surface reaction MoCl_ad → Mo_ad + Cl_ad on Si/Mo(321) (Si precoverage 16.2 atoms nm⁻²), A = 1.11 nm² by r²SCAN+rVV10//rev-vdW-DF2 (remark: the same calculation in rev-vdW-DF2 missed its lab check on clean surfaces' barriers; the surface itself rearranges) → barrier height from the adsorbed reactant to the transition state 0.72 eV, transition-state destabilization relative to the clean surface, both energies referenced to the gas (positive = less stable) 0.98 eV
the reaction CH3C(O)NCH2* → CH3C(O)NCH* + H* on Ru(10-15) by r²SCAN+rVV10//rev-vdW-DF2 (remark: the same calculation in rev-vdW-DF2 missed its lab check) → barrier height from the adsorbed reactant to the transition state 0.53 eV, ETS relative to the gas-phase reactant -3.06 eV
the reaction CF3C(O)O* → CF3CO* + O* on Rh(211) by RPBE//rev-vdW-DF2 → barrier height from the adsorbed reactant to the transition state 1.98 eV